Simulation summary

According to r2SCAN meta-GGA, the Sr<sub>4</sub>Mg<sub>3</sub>Ag(001) surface in P4/mmm (a half-occupied layer of Ag termination above Sr) has a surface energy per unit area of 0.58 J/m².